harmonic transition-state theory on r²SCAN+rVV10//rev-vdW-DF2 gives CH3CH(CH3)OH(ad) → CH3CH(CH3)O(ad) + H(ad) on Cp/Mo(110) (Cp precoverage 2.3 × 10¹⁴ cm⁻²) (supercell area of 1.75 nm²) (remark: the same calculation in rev-vdW-DF2 missed its lab check on clean surfaces' barriers; may be too fast, as any rise to the separated fragments isn't counted) a 200 °C forward rate constant, log10(k/s⁻¹) of 11.6, a 300 °C forward rate constant, log10(k/s⁻¹) of 11.9 and a 400 °C forward rate constant, log10(k/s⁻¹) of 12.0.

DFT-HSE06 gives a lutetium–scandium defect pair (Lu_Hf–Sc_Hf) in monoclinic HfO2 (ground-state configuration in each charge state) (remark: not checked against measurements) a defect relaxation volume for q = 0 of 7.4 Å³, a biaxial strain coefficient of the formation energy, (001) plane, tensile strain positive, charge state q = 0 of -136 meV/% and a slope of defect formation energy vs. axial tensile strain, uniaxial stress in the [100] direction, q = 0 of -76 meV/%.

DFT (LDA) predicts that Hf0.75Zr0.25O2:Ti (Pca2₁, Ti on 6.25% of cation sites) (fully relaxed, one Hf23Zr7Ti2O64 SQS, uniform shift-across (SA) switching path through Pbcm, O passing through the cation planes) (remark: not checked against measurements) has a ferroelectric switching barrier of 141.9 meV per formula unit, a relative energy of the reversed state (initial state = 0, dopants not redistributed) of -0.3 meV per formula unit and a P_sp (half the switching charge along c) of 67.3 μC/cm2.

rev-vdW-DF2 predicts that the band of the bend of GeH bonded to B, Ge and two Si (mixed with the Ge-B stretch of BH2 bonded to two Ge; 2 modes per cell) at the reacting site after the step BH3(g) + H* → BH2* + H2(g) (at a surface Ge atom next to Ge) on hydrogen-terminated Si(001) 2×1 surface (2.4 nm² surface cell) (remark: not checked against measurements; the product may have lower forms) has an integrated IR absorption intensity per cell, polarised along the surface normal of 0.5 km/mol.

DFT-r2SCAN predicts that Os solute in RuTi (Pm-3m) (Δμ_i ≤ 0 and vacancy E_f ≥ 0 as the only bounds on the rich limits, no limits from other compounds) (remark: this method missed its lab check; may not be converged with the cell's size; this route is in doubt) has an equilibrium E_a for Ti-vacancy-assisted diffusion from the ground-state site, Ru-rich of 6.14 eV and a Ti-rich equilibrium activation enthalpy of diffusion via V_Ti, with its most stable site as the zero of energy of 11.23 eV.

ωB97X-D3(BJ) predicts that the reactant complex of the gas-phase oxidative addition Rh(CH2CHCH2)(CO) + SiHCl3 → RhH(CH2CHCH2)(SiCl3)(CO) (singlet) has a relative entropy at 298 K and 1 bar (vs. separated reactants) of -178.4 J/(mol K), an internuclear distance R(Rh–Cl) of the additional bond between the two reactant fragments of 2.34 Å, a Rh-Cl Mayer bond order (extra bond between the reactants) of 0.75 and a sum of Hirshfeld atomic charges Σq over the fragment from reactant 1 of 0.35 e.

DFT-r2SCAN predicts that Al on Si's site next to Ti on Hf's site in HfSiO4 (I41/amd) (charge -1) has a Bader effective charge of an individual O atom at a distance of 2.9 Å from the defect center of -1.42 e, a Bader effective charge of an individual O atom at a distance of 3.7 Å from the defect center of -1.46 e, a Bader effective charge of an individual O atom at a distance of 3.9 Å from the defect center of -1.45 e, a Bader effective charge of an individual Si atom at a distance of 4.1 Å from the defect center of 3.19 e, a Bader effective charge of an individual Hf atom at a distance of 4.1 Å from the defect center of 2.73 e and a Hf Bader charge averaged over 2 atoms located 4.3 Å from the center of the defect of 2.72 e.

DFT (LDA) predicts that polar orthorhombic (Pca21) HfO2 with Be on 3.12% of the cation sites and compensating vacancies on 1.56% of the O sites (polar-phase (111) in-plane lattice, ε_∥ = -2%, this phase in its lowest-energy epitaxial orientation, single quasirandom Hf31BeO63 supercell) (remark: not checked against measurements) has a pseudocubic short-axis length of 4.946 Å, an intermediate axis length of the pseudocubic unit cell of 4.952 Å and a max(a_pc, b_pc, c_pc) of 5.142 Å.

DD-PBE0 on HSE06 geometries gives Zn on Ga's site next to Zr on Ga's site in β-Ga2O3 (C2/m) (charge +1, spin 1/2, on the Ga site with 4 O at a mean 1.84 Å and the Ga site with 6 O at a mean 2.00 Å, about C1 symmetry, nucleus: Ga with 4 O at 1.83 to 1.87 Å, 3.19 Å from the atom with the most spin) a ⁶⁹Ga quadrupole coupling constant of 19.4 MHz and a Voronoi atomic spin population ρ of -0.003 electrons.

PBEsol on HSE06 geometries gives a silicon–carbon defect pair (Si_C–C_i) in C (Fd-3m) (charge +1, spin 1/2, about Cs symmetry, nucleus: C with 4 C at 1.36 to 1.54 Å, 2.31 Å from the atom with the most spin) a ¹³C Fermi contact term a of 34.5 MHz, a ¹³C anisotropic hyperfine parameter b (A∥ = a + 2b) of 2.91 MHz and a Voronoi atomic spin population ρ of 0.019 electrons.

PBE0-D3(BJ)/SMD//B3LYP-D4 predicts that the aqueous hydrolysis of the germanium model compound Ge(GeH3)(OH)2-GeH3 at the Ge-Ge bond (microsolvated with 1 extra H2O, in neat H2O, adduct-free direct route) (remark: this method missed its lab check; the change with temperature is unreliable; ωB97M-V's barriers for Ge and SiGe are far above those from measured etch rates) has a log10 of the pseudo-first-order Eyring rate constant per bond in s⁻¹ at 80 °C in pure water of -10.7 and a log10 of the pseudo-first-order Eyring rate constant per bond in s⁻¹ at 160 °C in pure water of -7.6.

r²SCAN+rVV10//rev-vdW-DF2 predicts that Ta(CH3)(NH2)Cl2* dissociation into Ta(CH3)Cl2* + NH2* on the nitrogen-terminated (10-11) surface of ε-TaN (remark: this method puts whole depositions too far uphill) has a reaction energy with each species adsorbed separately of -0.57 eV.